Computed values

Crystal; System; Functional; Remark; Result
free-standing wurtzite (P6_3mc) ZnO(0001) slab with 10 cation layers; p(2×2), 1 extra O²⁻ on the + face and 1 O²⁻ vacancies on the − face per 36 Å² cell; r²SCAN+rVV10; "not checked against measurements; the relaxation didn't fully converge"; "change from the bulk in the spacing between cation layers 7 and 8 (counted from the polarization's positive face) 0.3 %; change from the bulk in the spacing between cation layers 8 and 9 (counted from the polarization's positive face) 0.2 %; change from the bulk in the spacing between cation layers 9 and 10 (counted from the polarization's positive face) 0.2 %"
polar o-phase (Pca21) Hf0.5Zr0.5O2 (101) film with 8 layers of metal ions and vacuum on both sides; polar axis: c, ordering: alternate Hf/Zr planes, surface substitution: O → 2 F, count on each face: 3 per 37 Å² cell; r²SCAN+rVV10; "not checked against measurements; it may have no barrier to the lower form; only metastable"; change from the bulk in the spacing between cation layers 7 and 8 (counted from the polarization's positive face) 0.5 %